First-principles data

SCAN+rVV10 predicts that Cd2In2O5 [R3m] has a hole mass (harmonic mean over directions) of 1.923 m_e.

rSCAN gives CsRbCaI4 [I4mm] a hole mass (harmonic mean over directions) of 1.686 m_e.

r2SCAN+SOC gives GaAl5P3As3 [P3m1, no. 156] a hole mass (harmonic mean over directions) of 0.290 m_e.

r2SCAN meta-GGA gives Li2BeSnS4 [I-4] a hole mass (harmonic mean over directions) of 0.672 m_e.

DFT-LDA predicts that Ca2SnSe3 [P-3m1, no. 164] has a hole mass (harmonic mean over directions) of 0.333 m_e.

WC predicts that RbLi2P [R-3m, no. 166] has a hole mass (harmonic mean over directions) of 0.409 m_e, a shear modulus (Hill average) of 15.32 GPa, a Young's modulus (Hill average) of 37.48 GPa, an elastic constant C11 of 75.09 GPa and an elastic constant C12 of 12.15 GPa.

r2SCAN meta-GGA gives BaPdH6 [R-3m, no. 166] a hole mass (harmonic mean over directions) of 0.534 m_e.

r2SCAN meta-GGA predicts that Ag2SnCdCl6 [R3, no. 146] has a hole mass (harmonic mean over directions) of 1.502 m_e.

DFT (PBEsol) predicts that Sr6SeTe3S2 [C2, no. 5] has a hole mass (harmonic mean over directions) of 0.393 m_e.

DFT (PBEsol) predicts that zinc tin trioxide (ZnSnO3) [Amm2, no. 38] (remark: doubtful) has a hole mass (harmonic mean over directions) of 1.426 m_e.

v2-sregTM predicts that RbKCsTiOF5 [Imm2] (remark: doubtful) has a hole mass (harmonic mean over directions) of 1.905 m_e.

r2SCAN meta-GGA gives RbNaTa2O6 [Fm-3m, no. 225] (remark: doubtful) a hole mass (harmonic mean over directions) of 1.514 m_e.

rVV10 predicts that PbHgSe2 [R3m] has a hole mass (harmonic mean over directions) of 0.807 m_e.

r2SCAN+D3(BJ)-ATM gives RhClBr2 [C2/m, no. 12] a hole mass (harmonic mean over directions) of 2.273 m_e and a highest zone-centre vibration of the computed cell of 301.5 cm⁻¹.

r2SCAN+D3(BJ) gives LuYO3 [P2_1/m, no. 11] (remark: doubtful) a hole mass (harmonic mean over directions) of 1.534 m_e.

r2SCAN meta-GGA predicts that Ga2SSe2 [Imm2, no. 44] has a hole mass (harmonic mean over directions) of 1.115 m_e.